First-principles data

aluminum nitride, substitutional Ge impurity at the Al site complexed with a substitutional C impurity at the N site, charge -1, spin 1/2, about Cs symmetry, nucleus: Al with 4 N at 1.86 to 1.92 Å, 3.15 Å from the atom with the most spin by r2SCAN on HSE06 geometries (remark: this charge is never the stable one; the isotropic part lacks core polarization) => ²⁷Al isotropic hyperfine coupling constant 15.4 MHz, b(²⁷Al) = (A_∥ − A_iso)/2 1.69 MHz
theta-alumina, H interstitial complexed with a substitutional Hf impurity at the Al site, charge +1, spin 1/2, on the Al site with 6 O at a mean 1.93 Å, about Cs symmetry, nucleus: Al with 6 O at 1.88 to 2.00 Å, 4.75 Å from the atom with the most spin by DD-PBE0 on HSE06 geometries (remark: this charge is never the stable one; the isotropic part lacks core polarization) => ²⁷Al isotropic hyperfine coupling constant 20.1 MHz, b(²⁷Al) = (A_∥ − A_iso)/2 1.22 MHz